Calculated properties

[r2SCAN+rVV10] amorphous Ta2O5 surface bearing 4.7 OH groups per nm², MoCl5 adsorbed, 1.27 nm² cell (remark: includes a surface proton's move; one patch of a glass that a learned potential made; the slab has a lower form): change in the cell's dipole moment on adsorption (positive if its positive end points outward) = -1.34 e Å, ΔE_ZPE of adsorption = 0.03 eV, entropy change upon adsorption within the harmonic approximation, T = 250 °C, p = 1 bar = -195 J/(mol K)